DFT results

With r²SCAN, we obtain for barium palladium copper germanide (Ba2Pd6CuGe) (C2/m, no. 12) an imaginary part of the dielectric constant due to interband transitions at 3 eV of 11 and an imaginary part of the dielectric constant due to interband transitions at 5 eV of 4.5.
Calculations on intermetallic MnCu6Al (P-6m2, no. 187) with r²SCAN yield an intraband plasma frequency of 4.12 eV, a r.m.s. Fermi speed of 5.15 ×10⁵ m/s, a ρλ of 16.5 ×10⁻¹⁶ Ω m², a minimum unscreened plasma frequency of 3.73 eV, a maximum plasma energy ħω_p of 4.30 eV and a resistivity–mean free path product along the best axis of 15.5 ×10⁻¹⁶ Ω m².
Calculations on rubidium yttrium selenide (RbYSe4) (P4/nbm, no. 125) with r2SCAN+rVV10 yield a band gap pressure coefficient of -13.0 meV/GPa, a calculated bandgap volume deformation potential αV of 0.50 eV, a calculated volume deformation potential of the minimum direct band gap of 0.95 eV and a K of 38.7 GPa.
With r²SCAN, we obtain for intermetallic ZnGa2Sn2 (P4/mbm, no. 127) a DOS at EF of 0.41 per eV per atom.
Calculations on SrLa3In4 (P4/mmm) with r²SCAN yield a single-crystal elastic constant C11 of 88.2 GPa, a single-crystal elastic constant C12 of 9.7 GPa, a single-crystal elastic constant C13 of 40.2 GPa, a single-crystal elastic constant C33 of 58.6 GPa, a single-crystal elastic constant C44 of 37.4 GPa and a single-crystal elastic constant C66 of 11.1 GPa.
Calculations on RbPb2UBr8 (P2/m) with r2SCAN+U yield a net spin moment of 0.25 Bohr magnetons per atom.
Calculations on sodium lead sulfide (Na2Pb3S4) (C2/m, no. 12) with r2SCAN+rVV10 yield an energy above the convex hull of 40 meV/atom, a crystal binding energy relative to isolated atoms of 3.48 eV atom⁻¹, a mass per unit volume of 5.41 g/cm³ and a formation enthalpy with spin-orbit coupling of -0.755 eV atom⁻¹.
With r²SCAN, we obtain for AgCo5Se8 (Cm) a DOS at EF of 0.22 per eV per atom.